Simulation summary

PBEsol on rescaled r2SCAN geometries predicts that Cl_i diffusion in titanium aluminum nitride (TiAlN2) [I4_1/amd] (at rest Cl takes a site of N and pushes that atom out) (remark: not checked against measurements; the small cell strains the interstitial, raising its energy; the small cell strains the saddle, raising its energy; a lower path may have been missed; by separate channels that join only at a higher energy) has an Em in the (001) plane (w/o ZPE) of 3.60 eV and a ZPE-corrected (001) in-plane migration barrier (ZPE from r2SCAN) of 3.59 eV.

r²SCAN predicts that F migration by the interstitial mechanism in Ti2AlC [P63/mmc] (remark: not checked against measurements) has an Em in the (001) plane (w/o ZPE) of 0.94 eV and a ZPE-corrected diffusion barrier in the (001) plane of 0.94 eV.